Simulation summary

We ran r2SCAN on r2SCAN+rVV10 geometries on a free-standing (110) film of 6 cation layers cut from tetragonal (P42/nmc) ZrO2 (indexed on a 3.6 × 3.6 × 5.2 Å cell, with 4 H2O taken up on each face per 26 Å² cell) (remark: the same calculation in r2SCAN+rVV10 missed its lab check; the bare film is only metastable) and found that its ΔE per adsorbed H2O with respect to the clean film (negative when adsorption is favored) is -1.204 eV. We ran LDA on r2SCAN+rVV10 geometries on an unsupported 8-cation-layer (011) slab cleaved from ferroelectric o-Hf0.5Zr0.5O2 (Pca21) (polarization along the c axis, alternating Hf/Zr layers, per 37 Å² surface cell: 3 adsorbed H2O per side, 1 H⁺ moved from the positive to the negative side) (remark: not checked against measurements; the bare film is only metastable) and found that its reaction energy per cell of the bare film taking up H2O (negative when exothermic) is -11.182 eV. We ran PBEsol on r2SCAN+rVV10 geometries on an unsupported 8-cation-layer (101) slab cleaved from ferroelectric o-HfO2 (Pca21) (polar direction c, surface excess of 1 O per 36 Å² on each side, as peroxo species) (remark: not checked against measurements; includes the effect of the field from its faces' net charge; the bare film is only metastable; it may have no barrier to the lower form; only metastable) and found that its ΔE per O added as peroxide (from bare film + O2, ΔE < 0 favourable) is -0.469 eV.